- free-standing HfO<sub>2</sub> slab (parent phase: tetragonal P42/nmc, orientation: (001), cation layers: 2), 3.6 × 3.6 × 5.2 Å cell setting, bare surfaces, lateral lattice parameters relaxed under symmetry constraints, areas from the unrelaxed slab: r2SCAN+rVV10 (remark: not checked against measurements; keeps its phase only while its symmetry is held; the k-mesh can miss a band edge) mean electron affinity χ of the two faces, referenced to the bulk conduction band minimum 2.93 eV